Calculated properties

## amorphous Si3N4 with 4.3 NH2 and 4.3 NH per nm², reaction Ru(chd)(CO)3 → Ru(chd)(CO)2* + CO (Ru(chd)(CO)3 = tricarbonyl(1,3-cyclohexadiene)ruthenium), 1.16 nm² cell, gas at 10 Pa
transition-state theory on HSE06-D3(BJ)//r2SCAN+rVV10 results
remark: r2SCAN+rVV10 missed its lab check on sticking probabilities; its edge-sharing tetrahedra may be unusually reactive; one patch of a glass that a learned potential made; the slab has a lower form
Arrhenius parameter E<sub>a</sub> for the rate constant from the adsorbed state at 250 °C: 1.68 eV
log10 of the first-order rate constant for reaction of the adsorbed species, in s⁻¹, at 250 °C: -3.0
log10 k<sub>r</sub> (reverse reaction, k<sub>r</sub> in s⁻¹) at 250 °C: 4.9
lg of the reactive collision probability at the surface at 250 °C: -13.2

## dehydrated amorphous SiO<sub>2</sub> with 1.4 free OH groups per nm² and strained, exposed Si atoms, reaction O-H* + HfCl4 → O-HfCl3* + HCl at a full inhibitor layer of aniline (bound by aniline → C6H6N* + H*; 1.4 per nm²), 1.45 nm² cell, gas at 10 Pa
transition-state theory on optB88-vdW//r2SCAN+rVV10 results
remark: not checked against measurements; one patch of a glass that a learned potential made; the slab has a lower form; with estimated vibrations
Arrhenius parameter E<sub>a</sub> for the rate constant from the adsorbed state at 250 °C: 0.56 eV
log10 of the first-order rate constant for reaction of the adsorbed species, in s⁻¹, at 250 °C: 7.7
log10 k<sub>r</sub> (reverse reaction, k<sub>r</sub> in s⁻¹) at 250 °C: 8.1
Arrhenius activation energy for product desorption into the gas phase at 250 °C: 0.44 eV
common logarithm of k<sub>des</sub> in s⁻¹ for the volatile product at 250 °C: 11.1
lg of the reactive collision probability at the surface at 250 °C: 0.0

## clean Ru(0001), reaction MoCl5 → MoCl4* + Cl* at a full inhibitor layer of bis(dimethylamino)dimethylsilane (bound by SiMe2(NMe2)2 → SiC6H17N2* + ½ H2; 1.9 per nm²), less one molecule per cell,, 1.57 nm² cell, gas at 10 Pa
transition-state theory on rev-vdW-DF2//r2SCAN+rVV10 results
remark: not checked against measurements; with estimated vibrations
Arrhenius parameter E<sub>a</sub> for the rate constant from the adsorbed state at 400 °C: 0.17 eV
log10 of the first-order rate constant for reaction of the adsorbed species, in s⁻¹, at 400 °C: 11.9
log10 k<sub>r</sub> (reverse reaction, k<sub>r</sub> in s⁻¹) at 400 °C: 10.2
log10 of the forward turnover frequency in s⁻¹ at 400 °C, neglecting the reverse reaction: 4.1

## a-HfO<sub>2</sub> with an OH site density of 6.7 sites/nm², reaction WCl5 → WCl4* + Cl*, 1.19 nm² cell, gas at 10 Pa
transition-state theory on r2SCAN+rVV10 results
remark: this method missed its lab check on sticking probabilities; a higher saddle may lie on the way; includes a rearrangement of the surface; one patch of a glass that a learned potential made; other bonds change too
Arrhenius parameter E<sub>a</sub> for the rate constant from the adsorbed state at 250 °C: 0.38 eV
log₁₀ of the Arrhenius prefactor for the surface reaction starting from the adsorbed state, in s⁻¹, at 250 °C: 11.9
log10 of the first-order rate constant for reaction of the adsorbed species, in s⁻¹, at 250 °C: 8.2
log10 of the forward turnover frequency in s⁻¹ at 250 °C, neglecting the reverse reaction: 4.1

## clean TiN(100), reaction Ru(EtCp)2 → C14H17Ru* + H* (by C-H scission, on the surface's metal atoms; Ru(EtCp)2 = bis(ethylcyclopentadienyl)ruthenium) at a full inhibitor layer of bis(dimethylamino)dimethylsilane (bound by SiMe2(NMe2)2 → SiC4H12N* + C2H6N*; 1.1 per nm²), less one molecule per cell,, 1.78 nm² cell, gas at 10 Pa
transition-state theory on rev-vdW-DF2//r2SCAN+rVV10 results
remark: not checked against measurements; from a constrained structure, not a true saddle; with estimated vibrations
Arrhenius parameter E<sub>a</sub> for the rate constant from the adsorbed state at 250 °C: 1.14 eV
log10 of the first-order rate constant for reaction of the adsorbed species, in s⁻¹, at 250 °C: 2.5
log10 k<sub>r</sub> (reverse reaction, k<sub>r</sub> in s⁻¹) at 250 °C: 0.5
lg of the reactive collision probability at the surface at 250 °C: -7.7

## bare W(110), reaction [C4H10N]* + MoCl5 → Cl* + [C4H10N]MoCl4* at a full inhibitor layer of butylamine (bound by BuNH2 → C4H10N* + ½ H2; 6.1 per nm²), less one molecule per cell,, 1.48 nm² cell, gas at 10 Pa
transition-state theory on r2SCAN+rVV10 results
remark: not checked against measurements; from a constrained structure, not a true saddle; the adsorbed precursor is ionized, so this holds only at about one per cell; the rate leaves out the wait in a deeper state, so may be far too fast; the top may be a constrained point on the way into the layer; with estimated vibrations
Arrhenius parameter E<sub>a</sub> for the rate constant from the adsorbed state at 400 °C: 0.70 eV
log₁₀ of the Arrhenius prefactor for the surface reaction starting from the adsorbed state, in s⁻¹, at 400 °C: 12.2
log10 of the first-order rate constant for reaction of the adsorbed species, in s⁻¹, at 400 °C: 6.9

## a-Al<sub>2</sub>O<sub>3</sub> with an OH site density of 7.2 sites/nm², reaction O-H* + AlMe2(OiPr) → O-AlMe2* + iPrOH (AlMe2(OiPr) = isopropoxodimethylaluminium) at a full inhibitor layer of (dimethylamino)trimethylsilane (bound by SiMe3(NMe2) + H* → SiC3H9* + C2H7N; 2.7 per nm²), 1.11 nm² cell, gas at 10 Pa
transition-state theory on rev-vdW-DF2//r2SCAN+rVV10 results
remark: not checked against measurements; from a constrained structure, not a true saddle; one patch of a glass that a learned potential made; the slab has a lower form; the top may be a constrained point on the way into the layer; with estimated vibrations
Arrhenius parameter E<sub>a</sub> for the rate constant from the adsorbed state at 250 °C: 0.97 eV
log10 of the first-order rate constant for reaction of the adsorbed species, in s⁻¹, at 250 °C: 3.7
log10 k<sub>r</sub> (reverse reaction, k<sub>r</sub> in s⁻¹) at 250 °C: 2.4
lg of the reactive collision probability at the surface at 250 °C: -10.1

## clean Cu(111), reaction HfCl4 → HfCl3* + Cl* at a full inhibitor layer of 1,3-dimethylimidazol-2-ylidene (bound by IMe → C5H7N2* + ½ H2; 3.4 per nm²), less one molecule per cell,, 1.48 nm² cell, gas at 10 Pa
transition-state theory on r2SCAN+rVV10 results
remark: not checked against measurements; the inhibitors move aside, over an unknown barrier; with estimated vibrations
Arrhenius parameter E<sub>a</sub> for the rate constant from the adsorbed state at 250 °C: 0.43 eV
log₁₀ of the Arrhenius prefactor for the surface reaction starting from the adsorbed state, in s⁻¹, at 250 °C: 13.1
log10 of the first-order rate constant for reaction of the adsorbed species, in s⁻¹, at 250 °C: 9.0
log10 k<sub>r</sub> (reverse reaction, k<sub>r</sub> in s⁻¹) at 250 °C: 8.1
log10 of the forward turnover frequency in s⁻¹ at 250 °C, neglecting the reverse reaction: 4.1

## Cu2O(100) with 5.6 bridging OH per nm² (a model of copper's native oxide), reaction C5H7O2* + H2 → Hacac + H* at a full inhibitor layer of acetylacetone (enol) (bound by Hacac + OH* → C5H7O2* + H2O; 2.8 per nm²), 1.43 nm² cell, gas at 10 Pa
transition-state theory on HSE06-D3(BJ)//r2SCAN+rVV10 results
remark: r2SCAN+rVV10 missed its lab check on layers' densities and losses; a higher saddle may lie on the way
Arrhenius parameter E<sub>a</sub> for the rate constant from the adsorbed state at 250 °C: 0.97 eV
log10 of the first-order rate constant for reaction of the adsorbed species, in s⁻¹, at 250 °C: 0.8
log10 k<sub>r</sub> (reverse reaction, k<sub>r</sub> in s⁻¹) at 250 °C: 3.3
lg of the reactive collision probability at the surface at 250 °C: -11.7